Sn2BiKO6 (Amm2, No. 38) (+1% [010] uniaxial strain) was studied in GGA-PBE, where its theoretical lowest direct band-gap energy E_dir equals 1.750 eV.

Within TPSS, In5AlP6 (Cm, No. 8) (remark: doubtful: it includes the strain energy of another functional's geometry) is found to have an E_f of -0.27 eV/atom.

A two-dimensional crystal of GaIn2Se3 (uniaxial ε = -1% along the shortest lattice translation) was studied in MACE-MPA-0 (machine-learned potential), where its strain energy per atom equals 0.586 meV atom⁻¹ and its uniaxial stress (tension positive) equals -0.544 N/m.

Within WC, AgCuPtSn (F-43m) is found to have an E_f of -0.12 eV/atom.